DFT results

When Au3 Mg2 Ni1 Zn10 in Cm is calculated with DFT-r2SCAN, the DOS near EF (about ±0.4 eV) is 0.295 states/eV per atom.